Computed values

Calculations on the surface step CH3OH* + F* → CH3O* + HF* on an Mo(110) slab carrying 10.7 preadsorbed F atoms per nm² (A = 1.12 nm²) with harmonic transition-state theory on r2SCAN+rVV10//rev-vdW-DF2 (remark: the same calculation in rev-vdW-DF2 missed its lab check on clean surfaces' barriers; an adsorbed state may be short-lived; the layer has a lower arrangement that the search missed) yield a log10 of the backward rate constant in site⁻¹ s⁻¹ at 300 °C and unit coverages of 9.6. With r2SCAN ΔSCF on r2SCAN+rVV10 geometries, we obtain for a surface Cu atom (bonded to 9 Cu, and to Al of the adsorbate; 0.1 Å below the adsorbate-free surface's top heavy atom) beside intact adsorbed AlCl3 on bare Cu(111) (coverage 1.14 per nm²) (remark: its lab check passed, but had no case like this) a Cu 2p3/2 BE (vs. E_F, one-point calibration to experiment) of 932.96 eV, a copper 2p3/2 core-electron binding energy shift (ΔCEBE) from the same level in the substrate of 0.16 eV, an initial-state component of the Cu 2p3/2 binding energy shift with respect to the substrate line of 0.19 eV and a final-state (screening) contribution to the Cu 2p3/2 binding energy shift from the substrate line of -0.03 eV. Calculations on a pair of neutral Ar and Xe atoms in vacuum (lowest state identified, spin-unrestricted SCF) with scalar-relativistic CCSD(T) (remark: unlike r2SCAN's) yield a twice the total spin projection (2S_z) at 1.3 Å of 0.00. Calculations on pseudomorphic Pt on Ta(100) with r2SCAN+rVV10 yield an in-plane biaxial strain relative to the film's own bulk fcc (100) (positive = tensile) of 18.7 % and a pseudomorphic biaxial strain against a bcc (100) layer at unchanged atomic volume (positive if stretched) of 5.7 %.